(0001) face of ruthenium with 25% of its hcp hollows filled by oxygen in a 2×2 superstructure, Ru atom (bonded to H and 5 C, and to O and 3 Ru of the surface) of intact adsorbed (benzene)(1,3-cyclohexadiene)ruthenium, coverage 0.99 per nm² by r2SCAN on r2SCAN+rVV10 geometries (remark: partly dissociated, with a bond stretched by over 18%; at best metastable, as a reacted form is lower) → Bader effective charge of ruthenium in the ground state 0.56 e, Bader charge of Ru with the core hole (hole charge included) 0.23 e, gain in QTAIM electron population of the adsorbate due to the core hole (exaggerates the charge transfer) 0.96
IrSi (Pnma, orthorhombic), interstitial Ru diffusion, axes b < a < c by r²SCAN → Q_Bader(Ru), lowest-energy state -1.15 e, magnetic moment of the ruthenium atom in the minimum-energy configuration 0 Bohr magnetons, ground-state relaxation volume 18.4 Å³, minimum Ru-Si distance in the ground state 2.25 Å, minimum Ru-Ir distance in the ground state 2.60 Å
bare Si(100), with buckled dimers (p(2×2)), Ru atom (in O4Ru; bonded to 4 O) of reacted RuO4 (inserted into a surface Si-Si bond), coverage 0.85 per nm² by r2SCAN on r2SCAN+rVV10 geometries (remark: other products may be lower; less sure, as electrons probably drifted into a level that the hole pulls down) → Bader charge of Ru with the core hole (hole charge included) 0.79 e, Ru local spin moment in the core-ionized state 0.59 Bohr magnetons, gain in QTAIM electron population of the adsorbate due to the core hole (exaggerates the charge transfer) 0.91
ScAl (Pm-3m), Ru migration by the vacancy mechanism, starting from Ru on Sc's site and a vacancy of Sc, whose lowest pair has Ru moved to Al's site by r²SCAN → QTAIM (Bader) net atomic charge of Ru at the saddle point -2.88 e, transition-state ruthenium magnetic moment 0 Bohr magnetons, transition-state relaxation volume -9.6 Å³, closest Ru-Al contact in the saddle-point configuration 2.58 Å, closest Ru-Sc contact in the saddle-point configuration 2.65 Å
Ru atom inserted into amorphous ZrSiO4, charge +1, mean over cells by r²SCAN (remark: a learned potential made the glass) → Bader charge of Ru at the start of migration 0.76 e, net spin moment at the initial site of the migration path 1 Bohr magnetons, d_min(Ru–X), X = any atom, migration initial state 2.04 Å, strain energy of the amorphous host at the initial state of the hop 1.75 eV